Calculated properties

With DFT-HSE06, we obtain for Zn<sub>3</sub>HgSSe<sub>3</sub> (space group Pm) a density of 5.812 g/cm³, a mean distance to the nearest neighbour of 2.439 Å, a lattice constant a of 6.689 Å, a lattice constant b of 4.044 Å, a lattice constant c of 7.031 Å and a β of the conventional cell of 90.00 °.
With rVV10, we obtain for Ta<sub>2</sub>Re<sub>2</sub>S<sub>3</sub>Te<sub>5</sub> (space group P3m1) a density of 8.444 g/cm³, a mean distance to the nearest neighbour of 2.657 Å, a lattice constant a of 3.552 Å, a lattice constant c of 26.43 Å and a mean distance from the Ta site to its 6 nearest neighbours of 2.739 Å.
With DFT-HSE06, we obtain for Mg<sub>6</sub>GeO<sub>8</sub> (space group Fm-3m) (+0.8% biaxial strain in the (001) plane) a density of 3.871 g/cm³, a mean distance to the nearest neighbour of 2.002 Å, a shortest distance from Mg to its first shell of neighbours of 2.083 Å, a longest distance from Mg to its first shell of neighbours of 2.121 Å and a strain normal to the (001) plane of -0.537 %.
With DFT-PBEsol, we obtain for Sb<sub>2</sub>S<sub>3</sub> (space group P2<sub>1</sub>/m) a density of 4.279 g/cm³, a mean distance to the nearest neighbour of 2.532 Å, a lattice constant a of 7.779 Å, a lattice constant b of 3.833 Å, a lattice constant c of 8.961 Å and a β of the conventional cell of 99.31 °. As measured, Sb2S3 (orthorhombic, Pnma) has a density of 4.64 g/cm³.
With DFT-PBEsol, we obtain for Li<sub>2</sub>PdIn (space group F-43m) a density of 6.216 g/cm³, a mean distance to the nearest neighbour of 2.732 Å, a lattice constant a of 6.310 Å and a mean distance from the Pd site to its 8 nearest neighbours of 2.732 Å.
Calculations on SrMgO4 (space group C2) with DFT-r2SCAN yield a density of 3.976 g/cm³, a mean distance to the nearest neighbour of 1.769 Å, a lattice constant a of 6.529 Å, a lattice constant b of 3.784 Å, a lattice constant c of 6.673 Å and a β of the conventional cell of 117.0 °.
With DFT-PBEsol, we obtain for CoAgInSb (space group Pmn2<sub>1</sub>) a density of 8.913 g/cm³, a mean distance to the nearest neighbour of 2.593 Å, a lattice constant a of 3.242 Å, a lattice constant b of 6.880 Å, a lattice constant c of 6.738 Å and a mean distance from the Ag site to its 10 nearest neighbours of 2.897 Å.
Calculations on Ag2InGaSe4 (space group I-4) with DFT-PBEsol yield a density of 5.547 g/cm³, a mean distance to the nearest neighbour of 2.470 Å, a lattice constant a of 5.730 Å, a lattice constant c of 13.06 Å and a mean distance from the Ag site to its 3 nearest neighbours of 2.549 Å.
With DFT-r2SCAN, we obtain for La<sub>4</sub>Ge<sub>2</sub>SSe (space group Cmmm) a density of 5.817 g/cm³ and a mean distance to the nearest neighbour of 3.051 Å.
With DFT-r2SCAN, we obtain for Sc2Zn (space group I4/mmm) a density of 4.104 g/cm³, a mean distance to the nearest neighbour of 2.873 Å, a lattice constant a of 3.297 Å, a lattice constant c of 11.56 Å and a mean distance from the Zn site to its 12 nearest neighbours of 3.014 Å.
With DFT-HSE06, we obtain for CaV2O6 (space group P-31m) a density of 3.733 g/cm³, a mean distance to the nearest neighbour of 1.913 Å, a lattice constant a of 4.910 Å, a lattice constant c of 5.070 Å and a mean distance from the Ca site to its 6 nearest neighbours of 2.395 Å.
Calculations on SbS<sub>3</sub> (space group P-1) with r2SCAN+D3(BJ) yield a density of 3.333 g/cm³, a mean distance to the nearest neighbour of 2.227 Å, a lattice constant a of 4.509 Å, a lattice constant b of 5.449 Å, a lattice constant c of 8.906 Å and a mean distance from the Sb site to its 8 nearest neighbours of 3.057 Å.
Calculations on SnBr<sub>2</sub> (space group P-3m1) with r2SCAN+rVV10 yield a density of 4.560 g/cm³, a mean distance to the nearest neighbour of 2.996 Å, a lattice constant a of 4.303 Å, a lattice constant c of 6.326 Å and a shortest distance from Sn to another atom of 2.996 Å. In experiments on SnBr2 (Pnma), the density is 4.92 g/cm³.
With DFT-r2SCAN, we obtain for Co<sub>2</sub>O (space group P-31m) a density of 7.023 g/cm³, a mean distance to the nearest neighbour of 2.027 Å, a lattice constant a of 4.766 Å, a lattice constant c of 4.827 Å and a mean distance from the O site to its 6 nearest neighbours of 2.042 Å.
With DFT-r2SCAN, we obtain for Re<sub>2</sub>Co<sub>3</sub>Zn (space group P-3m1) a density of 13.59 g/cm³, a mean distance to the nearest neighbour of 2.513 Å, a lattice constant a of 4.142 Å, a lattice constant c of 10.11 Å and a mean distance from the Re site to its first shell of neighbours of 2.675 Å.
With DFT-PBEsol, we obtain for ScFeSb (space group P6<sub>3</sub>mc) (spins alternating (11-20) planes) a density of 6.935 g/cm³ and a mean distance to the nearest neighbour of 2.620 Å.
With DFT-r2SCAN, we obtain for Li<sub>3</sub>SO<sub>4</sub>F (space group P-43m) a density of 2.525 g/cm³, a mean distance to the nearest neighbour of 1.778 Å, a lattice constant a of 4.471 Å and a mean distance from the Li site to its 6 nearest neighbours of 2.169 Å.
With DFT-r2SCAN, we obtain for MgAl2SnO6 (space group P-3m1) a density of 4.318 g/cm³, a mean distance to the nearest neighbour of 1.877 Å, a lattice constant a of 3.083 Å, a lattice constant c of 13.69 Å and a mean distance from the Sn site to its 6 nearest neighbours of 2.062 Å.
With r2SCAN+D3(BJ), we obtain for WMo<sub>3</sub>SSe<sub>7</sub> (space group Pm) a density of 7.240 g/cm³, a mean distance to the nearest neighbour of 2.495 Å, a lattice constant a of 5.690 Å, a lattice constant b of 3.286 Å, a lattice constant c of 12.96 Å and a β of the conventional cell of 90.00 °.
With DFT-r2SCAN, we obtain for Cd<sub>2</sub>SnGeP<sub>3</sub>As (space group Pc) a density of 4.873 g/cm³, a mean distance to the nearest neighbour of 2.434 Å, a lattice constant a of 7.108 Å, a lattice constant b of 8.311 Å, a lattice constant c of 8.264 Å and a β of the conventional cell of 125.4 °.
With DFT-r2SCAN, we obtain for CuTa<sub>2</sub>Sb<sub>3</sub> (space group P-4m2) a density of 11.12 g/cm³, a mean distance to the nearest neighbour of 2.791 Å, a lattice constant a of 3.758 Å, a lattice constant c of 8.361 Å and a mean distance from the Ta site to its 9 nearest neighbours of 2.875 Å.
Calculations on MoCo<sub>4</sub>Pt (space group F-43m) with DFT-PBEsol yield a density of 12.56 g/cm³, a mean distance to the nearest neighbour of 2.440 Å, a lattice constant a of 6.532 Å and a mean distance from the Mo site to its 16 nearest neighbours of 2.738 Å.
Calculations on HgGa<sub>2</sub>Te<sub>2</sub>Se<sub>2</sub> (space group P1) with DFT-r2SCAN yield a density of 6.053 g/cm³, a mean distance to the nearest neighbour of 2.531 Å, a lattice constant a of 5.982 Å, a lattice constant b of 6.056 Å, a lattice constant c of 7.022 Å and a mean distance from the Te site to its 3 nearest neighbours of 2.693 Å.
With r2SCAN+rVV10, we obtain for InBN2 (space group C2/m) a density of 5.833 g/cm³, a mean distance to the nearest neighbour of 1.620 Å, a lattice constant a of 12.24 Å, a lattice constant b of 2.783 Å, a lattice constant c of 5.585 Å and a β of the conventional cell of 113.1 °.
Calculations on Co<sub>3</sub>Ir (space group Immm) with DFT-r2SCAN yield a density of 12.60 g/cm³, a mean distance to the nearest neighbour of 2.455 Å, a lattice constant a of 2.854 Å, a lattice constant b of 4.147 Å, a lattice constant c of 8.221 Å and a mean distance from the Co site to its first shell of neighbours of 2.633 Å.
With DFT-r2SCAN, we obtain for TiV<sub>2</sub>Mo (space group Immm) a density of 6.946 g/cm³, a mean distance to the nearest neighbour of 2.586 Å, a lattice constant a of 3.086 Å, a lattice constant b of 4.402 Å, a lattice constant c of 8.649 Å and a mean distance from the Mo site to its 8 nearest neighbours of 2.620 Å.
Calculations on CaPd<sub>5</sub>AlGa (space group Cmmm) with DFT-r2SCAN yield a density of 8.770 g/cm³, a mean distance to the nearest neighbour of 2.649 Å, a lattice constant a of 5.853 Å, a lattice constant b of 14.79 Å and a lattice constant c of 5.851 Å.
With DFT-r2SCAN, we obtain for Pb<sub>2</sub>HgSe<sub>2</sub>Cl<sub>2</sub> (space group C2/m) a density of 6.277 g/cm³, a mean distance to the nearest neighbour of 2.752 Å, a lattice constant a of 14.74 Å, a lattice constant b of 4.335 Å, a lattice constant c of 8.514 Å and a β of the conventional cell of 124.9 °.
With r2SCAN+D3(BJ), we obtain for Sn<sub>3</sub>TiTeSe<sub>7</sub> (space group Cm) a density of 5.716 g/cm³, a mean distance to the nearest neighbour of 2.647 Å, a lattice constant a of 12.47 Å, a lattice constant b of 7.633 Å, a lattice constant c of 9.045 Å and a β of the conventional cell of 133.0 °.
Calculations on TaTi2C (space group Cmmm) with DFT-r2SCAN yield a density of 8.323 g/cm³, a mean distance to the nearest neighbour of 2.114 Å, a lattice constant a of 4.459 Å, a lattice constant b of 8.614 Å, a lattice constant c of 2.999 Å and a mean distance from the Ta site to its 2 nearest neighbours of 2.229 Å.
Calculations on Gd<sub>3</sub>Se<sub>2</sub>F<sub>4</sub> (space group I4/mmm) with DFT-PBEsol yield a density of 7.606 g/cm³, a mean distance to the nearest neighbour of 2.547 Å, a lattice constant a of 3.947 Å, a lattice constant c of 19.78 Å and a mean distance from the Se site to its 9 nearest neighbours of 3.049 Å.
With DFT-PBEsol, we obtain for MnCoSn (space group I4mm) a density of 8.926 g/cm³, a mean distance to the nearest neighbour of 2.604 Å, a lattice constant a of 3.179 Å, a lattice constant c of 8.565 Å and a mean distance from the Sn site to its 14 nearest neighbours of 2.856 Å. In the lab, MnCoSn (Ni2In type, P63/mmc) shows a density of 9.17 g/cm³ (295 K, X-ray density, X-ray powder diffraction).